aminated monoclinic HfO2(001), with 3.8 bridging NH2 and 3.8 bridging OH per nm², surface O atom (bonded to H and 2 Hf; accepting an H bond from O, donating an H bond to O; 0.4 Å below the adsorbate-free surface's top heavy atom) beside reacted hexafluoroacetylacetone (enol) (split into C5HF6O2 (on Hf) and H (on O)), coverage 0.95 per nm² | r2SCAN on r2SCAN+rVV10 geometries (remark: the surface is metastable, as it has a lower form; other products may be lower) | ground-state Bader charge of O: -1.36 e | Bader charge on O in the core-hole state, including the charge of the hole: -0.85 e
sapphire (Al2O3), Va_Al–Ca_Al center, charge state -2 | r²SCAN | average net Bader charge of 2 oxygen atoms at a distance of 2.7 Å from the defect centre: -1.65 e | Bader partial charge q on one oxygen atom lying 2.8 Å from the defect center: -0.87 e | net Bader charge of one oxygen atom located 3.2 Å from the center of the defect, for the lower-valued of 2 kinds of site there: -1.64 e | Bader charge of one O atom 3.2 Å from the defect center (higher value of the 2 types at that distance): -0.86 e | Bader partial charge q on one oxygen atom lying 4.0 Å from the defect center: -1.63 e | Bader partial charge q on one oxygen atom lying 4.1 Å from the defect center: -1.64 e
hexagonal La2O3, H_i–Ge_La center, charge +2, atom: O with 5 La at 2.40 to 2.81 Å, 3.6 Å from the defect | r²SCAN | ground-state Bader charge of O: -1.40 e | defect-induced change in the Bader charge on oxygen: 0.04 e
cuprite (Cu2O), Mg_Cu–Mg_Cu center, charge state +2 | r²SCAN | Bader partial charge q on one oxygen atom lying 3.7 Å from the defect center: -1.21 e | Bader partial charge q on one oxygen atom lying 3.8 Å from the defect center: -1.22 e | average net Bader charge of 2 copper atoms at a distance of 4.4 Å from the defect centre: 0.56 e | Bader partial charge q on one copper atom lying 4.6 Å from the defect center: 0.56 e | Bader partial charge q on one copper atom lying 4.7 Å from the defect center: 0.57 e | Bader partial charge q on one copper atom lying 5.4 Å from the defect center: 0.57 e